First-principles data

When a suspended 1.36 nm diameter [110]-oriented nanowire of tetragonal zirconium trialuminide (I4/mmm) (D0_23, 48-atom axial repeat (Al36Zr12)) is calculated with PBEsol on rescaled r²SCAN geometries (remark: functionals differ widely on its moments; its moments gain little, and may vanish with more k-points), the DOS at EF is 0.583 states/(eV atom).
We ran PBEsol on rescaled r²SCAN geometries on a suspended 1.32 nm diameter [100]-oriented nanowire of orthorhombic zirconium disilicide (Cmcm) (30 atoms per unit cell, composition Zr10Si20) (remark: partly reconstructed from the ideal cut) and found that its DOS at EF is 0.395 states/(eV atom).
We ran PBEsol on rescaled r²SCAN geometries on a freestanding (010) thin film (t = 1.58 nm) of orthorhombic titanium disilicide (Cmcm) (11 atomic layers thick, Si surface and Ti subsurface layers on each side, 1.99 Å apart before relaxation) and found that its DOS at EF is 0.402 states/(eV atom).
We ran LDA on PBEsol geometries on randomly placed F atoms on Ni sites in NiAl (Pm-3m) (11.8 per 100 lattice sites, or 24% of the Ni sites) (remark: the lattice partly rebuilt itself on relaxing) and found that its DOS at EF is 0.32 states/(eV atom).